Calculated properties

[vdW-DF-cx] ordered Ga₀.₅Al₀.₅BN₂ in Amm2, uniaxial [100] strain of +2%, laterally clamped: energy relative to the unstrained structure = 5.361 meV atom⁻¹, axial stress under uniaxial loading (tensile positive) = 9.995 GPa
[CHGNet 0.3.0 (machine-learned potential)] ordered Hg₀.₅Zn₀.₅S₀.₅Se₀.₅ in R3m, uniaxial [0001] strain of +2%, laterally clamped: energy relative to the unstrained structure = 2.259 meV atom⁻¹, axial stress under uniaxial loading (tensile positive) = 1.266 GPa